Computed values

We ran PET-OMat-S+D3(BJ) (machine-learned potential) on BiNbBr$_8$ (space group C2/m, monoclinic) (+1.5% (001) biaxial strain) and found that its mean atomic volume is 33.1 Å³/atom.